Calculations on an In atom (bonded to 6 O at 2.11 to 2.29 Å) in amorphous In-Zn oxide (In:Zn = 1:2) (defect-free, quenched sample 6) with HSE06 on r2SCAN geometries (remark: such values missed their lab check, which had only other elements; a learned potential made the glass) yield a C_Q(¹¹⁵In) of -142 MHz.
With LAK on r2SCAN geometries, we obtain for an In atom (bonded to 5 O; 3.75 Å from the defect) at an O vacancy holding one H (charge +1; as H on metal; the missing O was bonded to 1 In and 3 Zn; nearest metals In at 1.8 Å, Zn at 2.1 Å, Zn at 2.3 Å, Zn at 3.1 Å and Zn at 3.3 Å) in a-InZnO (In:Zn = 1:1) (remark: such values missed their lab check, which had only other elements; a learned potential made the glass; includes a lasting rearrangement of the glass) a C_Q(¹¹⁵In) of -84 MHz.
With HSE06 on r2SCAN geometries, we obtain for an In atom (with a share of the trapped electrons; neighbours O at 2.05, 2.14, 2.26 and 2.26 Å; nearest metal In at 3.01 Å; 1.89 Å from the defect) at an O vacancy (charge 0; the missing O was bonded to 3 In; nearest metals In at 1.7 Å, In at 1.9 Å, In at 2.0 Å, In at 3.6 Å and Zn at 3.7 Å) in a-In–Ga–Zn–O with cation ratio In:Ga:Zn = 3:1:1 (remark: such values missed their lab check, which had only other elements; a learned potential made the glass) a C_Q(¹¹⁵In) of -181 MHz and an electric field gradient asymmetry parameter of 0.32.
With r2SCAN, we obtain for an In atom (bonded to 4 O; to 5 O without the defect; 2.37 Å from the defect) at an O vacancy (charge +2; the missing O was bonded to 4 In; nearest metals In at 2.4 Å, In at 2.5 Å, In at 2.5 Å, In at 2.7 Å and Zn at 3.5 Å) in a-InZnO (In:Zn = 2:1) (remark: such values missed their lab check, which had only other elements; a learned potential made the glass) a C_Q(¹¹⁵In) of 172 MHz and an electric field gradient asymmetry parameter of 0.76.
With HSE06 on r2SCAN geometries, we obtain for an In atom (bonded to 6 O at 2.13 to 2.33 Å) (the higher in coupling of 2 such) in a-InGaO (In:Ga = 3:1) (melt-quench model no. 6, without defects) (remark: such values missed their lab check, which had only other elements; a learned potential made the glass) a C_Q(¹¹⁵In) of -108 MHz.
Calculations on an In atom (bonded to 5 O; 2.20 Å from the defect) at an O vacancy holding one H (charge +1; as H on metal; the missing O was bonded to 4 In; nearest metals In at 2.1 Å, In at 2.2 Å, In at 2.2 Å, In at 2.4 Å and In at 3.8 Å) in a-InZnO (In:Zn = 5:1) with HSE06 on r2SCAN geometries (remark: such values missed their lab check, which had only other elements; a learned potential made the glass; includes a lasting rearrangement of the glass) yield a C_Q(¹¹⁵In) of 222 MHz.
With r2SCAN, we obtain for an In atom (bonded to 6 O; 3.60 Å from the defect) at an O vacancy (charge +2; the missing O was bonded to 1 In and 2 Ga; nearest metals Ga at 1.7 Å, Ga at 2.2 Å, In at 2.3 Å, Zn at 3.1 Å and In at 3.3 Å) in a-In–Ga–Zn–O with cation ratio In:Ga:Zn = 2:1:1 (remark: such values missed their lab check, which had only other elements; a learned potential made the glass; includes a lasting rearrangement of the glass) a C_Q(¹¹⁵In) of -170 MHz and an electric field gradient asymmetry parameter of 0.82.
Calculations on an In atom (bonded to 6 O; 3.96 Å from the defect) at interstitial H (charge +1; as a hydroxyl; nearest metals In at 2.6 Å, In at 2.7 Å, In at 2.8 Å, In at 2.9 Å and In at 2.9 Å) in glassy In2O3 with r2SCAN (remark: such values missed their lab check, which had only other elements; a learned potential made the glass) yield a C_Q(¹¹⁵In) of 213 MHz and an electric field gradient asymmetry parameter of 0.78.
Calculations on an In atom (bonded to 6 O; 3.59 Å from the defect) at interstitial H (charge +1; as a hydroxyl; nearest metals Zn at 2.4 Å, Ga at 2.7 Å, Zn at 2.8 Å, Ga at 2.8 Å and Zn at 2.9 Å) in low-density amorphous InGaZnO4 (5.53 g/cm³) with HSE06 on r2SCAN geometries (remark: such values missed their lab check, which had only other elements; a learned potential made the glass) yield a C_Q(¹¹⁵In) of 187 MHz.
With HSE06 on r2SCAN geometries, we obtain for an In atom (bonded to 6 O; 2.86 Å from the defect) at interstitial H (charge -1; as a hydroxyl; nearest metals Ga at 2.4 Å, In at 2.5 Å, In at 2.6 Å, In at 2.6 Å and In at 2.9 Å) in a-InGaO (In:Ga = 2:1) (remark: such values missed their lab check, which had only other elements; a learned potential made the glass; it may ionize in a larger cell; metals trap two of the electrons, and in HSE06 such forms are almost never as stable as charge +1) a C_Q(¹¹⁵In) of 204 MHz.
Calculations on an In atom (bonded to 5 O; to 6 O without the defect; 2.49 Å from the defect) at an O vacancy (charge 0; the missing O was bonded to 2 In and 1 Ga; nearest metals Ga at 1.5 Å, In at 2.4 Å, In at 2.5 Å, Zn at 2.9 Å and Ga at 2.9 Å) in a-In–Ga–Zn–O with cation ratio In:Ga:Zn = 2:3:1 with HSE06 on r2SCAN geometries (remark: such values missed their lab check, which had only other elements; a learned potential made the glass) yield a C_Q(¹¹⁵In) of 154 MHz.
With HSE06 on r2SCAN geometries, we obtain for an In atom (bonded to 5 O at 2.05 to 2.39 Å) in a-In–Ga–Zn–O with cation ratio In:Ga:Zn = 5:1:6 (melt-quench model no. 6, without defects) (remark: such values missed their lab check, which had only other elements; a learned potential made the glass) a C_Q(¹¹⁵In) of -127 MHz.
With LAK on r2SCAN geometries, we obtain for an In atom (bonded to 5 O; 3.77 Å from the defect) at interstitial H (charge +1; as a hydroxyl; nearest metals In at 2.6 Å, Ga at 2.7 Å, In at 2.7 Å, In at 3.3 Å and In at 3.4 Å) in a-In–Ga–Zn–O with cation ratio In:Ga:Zn = 10:1:1 (remark: such values missed their lab check, which had only other elements; a learned potential made the glass; includes a lasting rearrangement of the glass) a C_Q(¹¹⁵In) of 213 MHz.
Calculations on an In atom (neighbours O at 2.07, 2.11, 2.18 and 2.21 Å; H at 1.98 Å; nearest metal In at 3.26 Å; 1.98 Å from the defect) at an O vacancy holding one H (charge -1; as H on metal; the missing O was bonded to 4 In; nearest metals In at 1.8 Å, In at 2.1 Å, In at 2.5 Å, In at 2.5 Å and Ga at 3.4 Å) in a-In–Ga–Zn–O with cation ratio In:Ga:Zn = 4:1:1 with HSE06 on r2SCAN geometries (remark: such values missed their lab check, which had only other elements; a learned potential made the glass; it may ionize in a larger cell; metals trap two of the electrons, and in HSE06 such forms are almost never as stable as charge +1) yield a C_Q(¹¹⁵In) of -282 MHz and an electric field gradient asymmetry parameter of 0.74.
With r2SCAN, we obtain for an In atom (bonded to 5 O; 2.83 Å from the defect) at interstitial H (charge -1; as a hydroxyl; nearest metals Zn at 2.4 Å, Zn at 2.5 Å, Zn at 2.6 Å, Zn at 2.7 Å and In at 2.8 Å) in amorphous In-Ga-Zn oxide (In:Ga:Zn = 1:1:2) (remark: such values missed their lab check, which had only other elements; a learned potential made the glass; it may ionize in a larger cell; metals trap two of the electrons, and in HSE06 such forms are almost never as stable as charge +1) a C_Q(¹¹⁵In) of -180 MHz and an electric field gradient asymmetry parameter of 0.43.
Calculations on an In atom (bonded to 5 O; to 6 O without the defect; 3.99 Å from the defect) at interstitial H (charge -1; as H on metal; nearest metals Ga at 1.6 Å, In at 1.9 Å, Ga at 2.9 Å, Ga at 3.3 Å and In at 3.6 Å) in a-InGaO (In:Ga = 1:2) with LAK on r2SCAN geometries (remark: such values missed their lab check, which had only other elements; a learned potential made the glass; usually not the lowest form at this charge) yield a C_Q(¹¹⁵In) of 160 MHz.
With HSE06 on r2SCAN geometries, we obtain for an In atom (bonded to 7 O at 2.10 to 2.62 Å) in a-In–Ga–Zn–O with cation ratio In:Ga:Zn = 3:2:1 (melt-quench model no. 4, without defects) (remark: such values missed their lab check, which had only other elements; a learned potential made the glass) a C_Q(¹¹⁵In) of -338 MHz.